DFT results

Task: estimate the DFT-r2SCAN result for ZrTaNb2Co2 (Fmm2).
Answer: net magnetic moment μ 0.00 μB/atom

Q: What does r²SCAN+rVV10 give for La3Cu3Bi4 (I-43d)?
A: The net magnetic moment μ is 0.00 μB/atom.

Task: estimate the DFT-r2SCAN result for LaRh2Te2 (I4/mmm).
Answer: net magnetic moment μ 0.00 μB/atom

Q: What does r²SCAN+rVV10 give for PaTiSe4 (P2/m)?
A: The net magnetic moment μ is 0.17 μB/atom.

Q: What does DFT-r2SCAN give for Cs2SbCl6 (P4/mmm)?
A: The net magnetic moment μ is 0.00 μB/atom.

Task: estimate the DFT-PBE result for PrCoGe (I41md) (remark: 4f moments left out).
Answer: net magnetic moment μ 0.00 μB/atom

Task: estimate the DFT-r2SCAN result for Co6RhIr (Fm-3m).
Answer: net magnetic moment μ 1.74 μB/atom

Q: What does DFT-r2SCAN give for K9V2P4F5 (Fmm2) (remark: the magnetic order is undecided)?
A: The net magnetic moment μ is 0.10 μB/atom.

Task: estimate the DFT-r2SCAN result for Mn5Ni6Cu4Sb5 (I-4).
Answer: net magnetic moment μ 1.09 μB/atom

Task: estimate the vdW-DF3-opt2 result for PbFCl-type lanthanum oxychloride.
Answer: net magnetic moment μ 0.00 μB/atom

Q: What does DFT-PBE give for Mg(OH)2 (magnesium hydroxide) (Pmn21)?
A: The net magnetic moment μ is 0.00 μB/atom.

Task: estimate the DFT-PBE result for DyIrSb (P-62m) (remark: 4f moments left out).
Answer: net magnetic moment μ 0.00 μB/atom